## polar Pca2₁ phase of ZrO2 with 6.25 cat.% Ni and compensating vacancies on 3.12% of O sites, cell relaxed to zero stress, single Zr30Ni2O62 SQS, all units switched together via the tetragonal structure
r2SCAN meta-GGA results
remark: the same calculation in r2SCAN+rVV10 missed its lab check; real films switch at far lower fields
intrinsic coercive field from the path's steepest slope (forward): 6.5 MV/cm
intrinsic coercive field from the path's steepest slope (backward): 6.9 MV/cm